DFT results

[WC] SnInPt (P4/mmm) (remark: doubtful: it includes the strain energy of another functional's geometry): total-energy difference E − E(ordered Pmmn) = 6.934 meV per atom
[rev-vdW-DF2] ordered Hf0.5Zr0.5O2 (P-4m2): total-energy difference E − E(ordered Pmmn) = -0.644 meV per atom
[SevenNet-l3i5 (machine-learned potential)] Zr2CN (C2/c): total-energy difference E − E(ordered Pmmn) = 5.095 meV per atom